| Compound | Space group | Theory | Result | lab value |
|---|---|---|---|---|
| Lu2ZrWRu4 | R-3m | r²SCAN | volumetric mass density 12.64 g/cm3; formation energy with respect to competing phases 43 meV/atom; cohesive energy (E_coh) 6.36 eV/atom; DOS at the Fermi level 0.13 per eV per atom | - |
| CuIn15O24 | R-3 | r²SCAN | volumetric mass density 6.99 g/cm3; formation energy with respect to competing phases 18 meV/atom; cohesive energy (E_coh) 4.46 eV/atom | - |
| Bi2Pr4O | I4/mmm, #139 | r²SCAN+rVV10 | volumetric mass density 8.28 g/cm3; formation energy with respect to competing phases 81 meV/atom; DOS at the Fermi level 0.50 per eV per atom | - |
| Ga2N | R3m, #160 | r²SCAN | volumetric mass density 6.23 g/cm3; formation energy with respect to competing phases 81 meV/atom; cohesive energy (E_coh) 3.84 eV/atom; DOS at the Fermi level 0.11 per eV per atom | - |
| Na4B3H12Br | I-42m, #121 | r²SCAN+rVV10 | volumetric mass density 1.73 g/cm3; formation energy with respect to competing phases 0 meV/atom; cohesive energy (E_coh) 3.18 eV/atom | - |
| Nb4Ag3O12 | Im-3, #204 | r²SCAN | volumetric mass density 6.26 g/cm3; formation energy with respect to competing phases 36 meV/atom; cohesive energy (E_coh) 5.75 eV/atom; DOS at the Fermi level 0.38 per eV per atom | - |
| AlCuTe2 | I-42d, #122 | r²SCAN+rVV10 | volumetric mass density 5.31 g/cm3; cohesive energy (E_coh) 3.62 eV/atom | density = 5.5 g/cm³ (chalcopyrite) |
| AlGaZrGe | I-4m2, #119 | r²SCAN | volumetric mass density 6.28 g/cm3; formation energy with respect to competing phases 70 meV/atom; cohesive energy (E_coh) 4.45 eV/atom; DOS at the Fermi level 0.43 per eV per atom | - |
| AuSb3I12Br8Cl24 | P-1, #2 | rev-vdW-DF2 | volumetric mass density 3.80 g/cm3; formation energy with respect to competing phases 30 meV/atom | - |
| WZnN2 | P63/mmc, #194 | r²SCAN | volumetric mass density 11.59 g/cm3; cohesive energy (E_coh) 5.16 eV/atom | - |
| RuV5 | Cmmm, #65 | r²SCAN | volumetric mass density 7.48 g/cm3; formation energy with respect to competing phases 10 meV/atom; cohesive energy (E_coh) 5.19 eV/atom; DOS at the Fermi level 0.96 per eV per atom | - |
| Al2SiS2 | R-3m, #166 | r²SCAN+D4 | volumetric mass density 2.23 g/cm3 | - |
| NiAg2In6 | P-3m1 | PBEsol | volumetric mass density 8.10 g/cm3; formation energy with respect to competing phases 30 meV/atom; DOS at the Fermi level 0.38 per eV per atom | - |
| Ga2O3 | Pnma, #62 | r²SCAN+rVV10 | volumetric mass density 5.99 g/cm3; formation energy with respect to competing phases -366 meV/atom; cohesive energy (E_coh) 5.07 eV/atom | Ga2O3 (C2/m): cohesive energy = 4.94 eV per atom (heats of formation); Ga2O3 (α, R-3c): density = 6.48 g/cm³ (293 K) |
| Ti2SnO6 | I41/amd | r²SCAN+U | volumetric mass density 4.68 g/cm3; formation energy with respect to competing phases 53 meV/atom | - |
| CrB6O12 | R-3, #148 | r²SCAN+rVV10 | volumetric mass density 2.83 g/cm3; formation energy with respect to competing phases 171 meV/atom; cohesive energy (E_coh) 6.21 eV/atom | - |
| Zn14Cd7Mg13GeSe35 | P1, #1 | HSEsol | volumetric mass density 4.62 g/cm3 | - |
| SnMgTe2 | R-3m, #166 | r²SCAN+rVV10 | volumetric mass density 5.67 g/cm3; cohesive energy (E_coh) 3.18 eV/atom; DOS at the Fermi level 0.023 per eV per atom | - |
| NaZr6AlBi | P4/nmm | r²SCAN | volumetric mass density 6.22 g/cm3; formation energy with respect to competing phases 87 meV/atom; cohesive energy (E_coh) 4.80 eV/atom; DOS at the Fermi level 1.21 per eV per atom | - |
| Ir5Ge3 | I4/mcm, #140 | r²SCAN | volumetric mass density 16.32 g/cm3; formation energy with respect to competing phases 372 meV/atom; cohesive energy (E_coh) 5.79 eV/atom; DOS at the Fermi level 0.67 per eV per atom | - |
| Mg4InTe30O65 | R-3 | r²SCAN | volumetric mass density 5.80 g/cm3; formation energy with respect to competing phases 20 meV/atom; cohesive energy (E_coh) 3.86 eV/atom; DOS at the Fermi level 0.13 per eV per atom | - |
| SnCrAsO6 | P42nm, #102 | r²SCAN+U | volumetric mass density 6.10 g/cm3; formation energy with respect to competing phases 28 meV/atom | - |
| GaAsO4 | I41md | r²SCAN | volumetric mass density 6.05 g/cm3; formation energy with respect to competing phases 54 meV/atom; cohesive energy (E_coh) 4.44 eV/atom | GaAsO4 (hexagonal, P3121): density = 4.2 g/cm³ (calculated from X-ray cell) |
| Bi7Y8Te9 | P-4m2, #115 | r²SCAN | volumetric mass density 7.69 g/cm3; formation energy with respect to competing phases 45 meV/atom; cohesive energy (E_coh) 4.09 eV/atom; DOS at the Fermi level 0.16 per eV per atom | - |
| CuCa2Si3 | P6/mmm, #191 | r²SCAN | volumetric mass density 3.12 g/cm3; formation energy with respect to competing phases 11 meV/atom; cohesive energy (E_coh) 4.23 eV/atom; DOS at the Fermi level 0.22 per eV per atom | - |
| BiK3O | Cm, #8 | r²SCAN+rVV10 | volumetric mass density 3.63 g/cm3; formation energy with respect to competing phases 20 meV/atom; cohesive energy (E_coh) 2.61 eV/atom | - |
| TiBaN2 | P3121, #152 | r²SCAN | volumetric mass density 4.95 g/cm3; formation energy with respect to competing phases 46 meV/atom; cohesive energy (E_coh) 5.55 eV/atom | - |
| V6Sn5O24 | P1, #1 | r²SCAN | volumetric mass density 3.70 g/cm3; formation energy with respect to competing phases 65 meV/atom; cohesive energy (E_coh) 5.37 eV/atom | - |
| SrY5V6O24 | I-4m2 | r²SCAN+U | volumetric mass density 4.13 g/cm3; formation energy with respect to competing phases 52 meV/atom; DOS at the Fermi level 0.32 per eV per atom | - |
| Al3Ba2O6 | I-43m, #217 | r²SCAN | volumetric mass density 3.42 g/cm3; formation energy with respect to competing phases -4 meV/atom; cohesive energy (E_coh) 6.09 eV/atom | - |
| Bi2O3 | I-43d, #220 | r²SCAN | volumetric mass density 7.06 g/cm3; formation energy with respect to competing phases 161 meV/atom; cohesive energy (E_coh) 3.74 eV/atom | Bi2O3 (bismite, P21/c): density = 9 g/cm³; Bi2O3 (monoclinic, P21/c): cohesive energy = 3.573 eV per atom (0 K) |
| Al5Cu2Ni3 | P4/mmm, #123 | r²SCAN | volumetric mass density 5.98 g/cm3; formation energy with respect to competing phases 16 meV/atom; cohesive energy (E_coh) 4.48 eV/atom; DOS at the Fermi level 0.25 per eV per atom | - |